Mo3Al [Pm-3n], dissolved La, rich limits set by the pure elements or spontaneous vacancies, ignoring other compounds | r2SCAN (remark: this method missed its lab check) | equilibrium activation energy of diffusion by Mo vacancies, from its most stable site (Mo-rich): 5.68 eV | equilibrium activation energy of diffusion by Mo vacancies, from its most stable site (Al-rich): 5.34 eV
MoN [Pnma], dissolved Re, rich limits set by the pure elements or spontaneous vacancies, ignoring other compounds | PBEsol on r2SCAN geometries (remark: the same calculation in r2SCAN missed its lab check; the perfect host can distort, which makes this less sure; this route is in doubt) | equilibrium activation energy of diffusion by Mo vacancies, from its most stable site (Mo-rich): 3.95 eV | equilibrium activation energy of diffusion by Mo vacancies, from its most stable site (N-rich): 2.88 eV
cubic Mo3Si [No. 223], Cu solute, chemical potentials bounded by the elemental phases or spontaneous vacancy formation, competing compounds not considered | RPBE on r2SCAN geometries (remark: the same calculation in r2SCAN missed its lab check; this route is in doubt) | equilibrium activation energy of diffusion by Mo vacancies, from its most stable site (Mo-rich): 5.24 eV | equilibrium activation energy of diffusion by Mo vacancies, from its most stable site (Si-rich): 3.21 eV
hexagonal MoP [No. 187], Ca solute, chemical potentials bounded by the elemental phases or spontaneous vacancy formation, competing compounds not considered | r2SCAN (remark: this method missed its lab check; this route is in doubt) | equilibrium activation energy of diffusion by Mo vacancies, from its most stable site (Mo-rich): 6.02 eV | equilibrium activation energy of diffusion by Mo vacancies, from its most stable site (P-rich): 4.61 eV
hexagonal MoC [No. 187], Ag solute, chemical potentials bounded by the elemental phases or spontaneous vacancy formation, competing compounds not considered | RPBE on r2SCAN geometries (remark: the same calculation in r2SCAN missed its lab check) | equilibrium activation energy of diffusion by Mo vacancies, from its most stable site (Mo-rich): 7.99 eV | equilibrium activation energy of diffusion by Mo vacancies, from its most stable site (C-rich): 7.63 eV